DFT results

We ran r²SCAN+rVV10 on ThRh3B [Pm-3m] and found that its theoretical density is 12.03 g/cm³, its energy relative to the most stable decomposition products is -29 meV atom⁻¹, its cohesion energy is 6.94 eV atom⁻¹ and its N(EF) is 0.08 per eV per atom. We ran PBE on trigonal YHf2W6 [P-3m1, No. 164] and found that its cell volume per atom is 19.0 Å3/atom. We ran PBEsol on orthorhombic KSc2F7 [Cmmm, No. 65] and found that its computed minimum direct band gap is 5.94 eV. We ran r2SCAN on trigonal BaAcAl4H [P3m1, No. 156] and found that its theoretical density is 4.43 g/cm³, its cohesion energy is 3.57 eV atom⁻¹ and its N(EF) is 0.378 per eV per atom. We ran r²SCAN+rVV10 on monoclinic Rb2ZrO3 [C2/m, No. 12] and found that its computed band gap is 4.20 eV. When InAlS3 [I41/amd] is calculated with r2SCAN, the cell volume per atom is 21.4 Å3/atom. We ran PBE on tetragonal Rb2CF6 [I-42m, No. 121] and found that its cell volume per atom is 21.2 Å3/atom. Experiment gives LiAlO2 (phase not stated) a formation enthalpy of -1188.7 kJ/mol (298 K). When cubic LiAlO2 [Fd-3m, No. 227] is calculated with r2SCAN, the heat of formation is -2.96 eV atom⁻¹.